First-principles data

GGA-PBE run on MgCd5S3Se3 (P3m1) finished: harmonic mean of the directional hole effective masses = 0.322 m₀
GGA-PBEsol run on CdZnW2O6 (R3) finished: cell volume per atom = 11.7 Å³ per atom
GGA-PBEsol run on PbTa2O6 (Pnma), +1.6% uniaxial strain along [001] finished: cell volume per atom = 13.4 Å³ per atom
GGA-PBE run on tetragonal Ba1 O6 Pb1 Ti2 (P4/mmm), at the lattice parameters of SrPbTi2O6 finished: mean NN distance = 2.134 Å, ⟨d_NN⟩ (Ba site, 12-fold coordination) = 2.812 Å